Formula, Symmetry, Case, Theory, Remark, Result, experiment
MoTiS4, "P-6m2, #187", -, DFT-LDA, -, calculated band gap 0.00 eV, -
fcc Ni, -, "+2.4% biaxial strain parallel to (111), zero out-of-plane strain", GGA-PBE, -, calculated band gap 0.00 eV, "unstrained Ni (Fm-3m): band gap = 0 eV (a metal, no gap)"
TaNbO5, "P2/m, #10", -2.4% (001) biaxial strain, r²SCAN, -, calculated smallest direct gap 3.334 eV, -
ZrN, "F-43m, #216", using the NbN cell parameters, DFT-LDA, without LO-TO splitting, top optical phonon 618 cm-1, -